Calculated properties

| Formula | System | Functional | Remark | Core-level N 1s binding energy (from the vacuum level of the adsorbate-free surface, calibrated to one measured line) [eV] | Core-level N 1s binding-energy shift (relative to the substrate's own line) [eV] |
|---|---|---|---|---|---|
| amorphous Si3N4 with areal densities of 4.3 × 10¹⁴ NH2/cm² and 4.3 × 10¹⁴ NH/cm² | surface N atom (bonded to N and 3 Si; 2.5 Å below the adsorbate-free surface's top heavy atom) beside reacted XeF2 (split into Xe (with no bond to the surface) and 2 × F (on Si)), surface coverage 0.86 nm⁻² | HSE06 ΔSCF on r2SCAN+rVV10 geometries | its lab check passed, but had no case like this; one small patch, and a learned potential made the glass; the surface is metastable, as it has a lower form; other products may be lower | 403.77 | 2.70 |